Calculated properties

1. WTi2CaO8 (100) (C2/m), film 7.0 angstroms in thickness: MGGAC EA 4.39 eV
2. Nb2Na2Se3S (11-20) (P3m1), film 8.7 angstroms in thickness: HISS EA 3.96 eV
3. TiLiRb2Cl6 (10-10) (P-3m1), film 12.1 angstroms in thickness: hybrid DFT (HSE06) EA 2.61 eV
4. AcAt3, (0001) thin film, around 12 angstroms thick, outermost astatine swapped out for chlorine: DFT (r2SCAN) EA 2.60 eV